First-principles data

Q: What does r2SCAN+rVV10 give for a gain peak (mostly the O-H stretch of OH bonded to Si) in the infrared difference spectrum (after less before, reacting groups only, field normal to the surface, 20 cm-1 line width) of the step O-H* + O-HfBr3* → (O)2HfBr2* + HBr (earlier: HfBr4 binds at O-H and loses Br as HBr) on amorphous SiO2 with 4.1 OH per nm² (1.5 nm² cell) (remark: such values missed their lab check in r2SCAN+rVV10; one small patch, and a learned potential made the glass; the product may have lower forms)?
A: The ν̃_harm is 3830 1/cm.

Task: estimate the rev-vdW-DF2 result for the band of the N-H stretch of hydrogen-bonded NH bonded to C and Si (one mode per cell) at the reacting site before the step O-SiH2(NHtBu)* + H2O → O-SiH2(OH)* + tBuNH2 (earlier: SiH2(NHtBu)2 binds at O-H and loses NHtBu as tBuNH2) on amorphous InGaZnO4 with 6.9 OH per nm² (1.2 nm² cell) (remark: such values missed their lab check in r2SCAN+rVV10; one small patch, and a learned potential made the glass).
Answer: ν̃_harm 3213 1/cm

Task: estimate the PBEsol result for the band of the Hf-Cl stretch of Cl bonded to Hf (the higher in wavenumber of 2 such; one mode per cell) at the reacting site after the step N-H* + HfCl4 → N-HfCl3* + HCl on aminated monoclinic HfO₂(001) with 3.8 bridging NH₂ and 3.8 bridging OH per nm² (cell area 1.1 nm²) (remark: such values missed their lab check in r2SCAN+rVV10; the product may have lower forms).
Answer: ν̃_harm 358 1/cm

Q: What does r2SCAN+rVV10 give for the band of the bend of CH bonded to two C and Ru (mixed with the C-C stretch of CH bonded to two C and Ru; the 2nd highest in wavenumber of 7 such; 2 modes per cell) at the reacting site after the step RuCp2 → Ru(C5H5)* + C5H5* on p(2×2)-O on Ru(0001) at a quarter monolayer in hcp hollows (cell area 1.0 nm²) (remark: such values missed their lab check in r2SCAN+rVV10; the product may have lower forms)?
A: The harmonic vibrational frequency (intensity-weighted average) is 1386 1/cm and the harmonic frequency of the deuterated isotopologue (D replacing H) is 1277 1/cm.